Calculated properties

| Compound | Space group | System | Functional | Remark | Defect formation energy [eV] |
|---|---|---|---|---|---|
| Ca2PdAu | P4/mmm | neutral vacant gold site (Vac(Au)), 32-atom supercell, referenced to the pure elements | optB88-vdW | doubtful: it includes the strain energy of another functional's geometry | 1.57 |
| Fe3Co | Cmmm | neutral vacant iron site (Vac(Fe)) (site 1 of 3), supercell of 32 atoms, under cobalt-rich conditions | PBEsol | - | 2.45 |
| K2CuPbN6O12 | Fmmm | neutral copper self-interstitial (Cu(i)), 44-atom supercell, referenced to the pure elements | SevenNet-l3i5 (machine-learned potential) | - | 1.59 |
| Rh3Zn | P63/mmc | neutral vacant zinc site (Vac(Zn)), supercell of 24 atoms, under rhodium-rich conditions | PBEsol | - | 2.28 |
| Ga8P2As3Sb3 | P3m1 | neutral antisite antimony on the arsenic sublattice (Sb(As)) (site 2 of 3), 48-atom supercell, referenced to the pure elements | PBEsol | - | 0.43 |
| MgSn3Zn2O6 | Pmm2 | neutral tin self-interstitial (Sn(i)), 24-atom supercell, referenced to the pure elements | r²SCAN+D3(BJ) | - | 3.13 |
| Ge3Si | P21/m | neutral Ge vacancy (site 1 of 3), under +2% of biaxial strain in the (001) plane ({10-10} on the underlying hexagonal axes), 32-atom cell, Ge-rich | PBEsol | - | 2.57 |
| Pt5Cu | Cmmm | neutral vacant platinum site (Vac(Pt)) (site 1 of 3), supercell of 36 atoms, under platinum-rich conditions | r2SCAN | - | 1.33 |